Computed values

cubic Y2O3, Ca_{Y}-Zr_{Y} complex, charge -1, spin 1/2, on the Y site with 6 O at a mean 2.28 Å and the Y site with 6 O at a mean 2.28 Å, about C1 symmetry, nucleus: Ca with 6 O at 2.35 to 2.44 Å, part of the defect, 3.57 Å from the atom with the most spin by r2SCAN on HSE06 geometries (remark: the isotropic part lacks core polarization) → a_iso for calcium-43 -0.51 MHz, anisotropic ⁴³Ca hyperfine constant b (A∥ = a + 2b) -0.04 MHz
AlN, Ca_{Al}-H_{i} complex, charge +1, spin 1/2, about C1 symmetry, nucleus: Ca with 5 N at 2.17 to 2.86 Å, part of the defect, 2.24 Å from the atom with the most spin by r2SCAN on HSE06 geometries (remark: the isotropic part lacks core polarization) → a_iso for calcium-43 -15.1 MHz, anisotropic ⁴³Ca hyperfine constant b (A∥ = a + 2b) -6.82 MHz
sapphire (Al2O3), Ca_{Al}-F_{O} complex, charge -1, spin 1/2, about C1 symmetry, nucleus: Ca with 5 O at 2.08 to 2.36 Å and 1 F at 2.09 Å, part of the defect, 3.23 Å from the atom with the most spin by HSE06 (remark: this charge is never the stable one; the isotropic part lacks core polarization) → a_iso for calcium-43 -45.7 MHz, anisotropic ⁴³Ca hyperfine constant b (A∥ = a + 2b) -3.78 MHz
GaN, Ca_{Ga}-Fe_{Ga} complex, charge 0, spin 2, about Cs symmetry, nucleus: Ca with 4 N at 2.21 to 2.28 Å, part of the defect, 3.15 Å from the atom with the most spin by HSE06 (remark: the isotropic part lacks core polarization) → a_iso for calcium-43 -0.21 MHz, anisotropic ⁴³Ca hyperfine constant b (A∥ = a + 2b) 0.42 MHz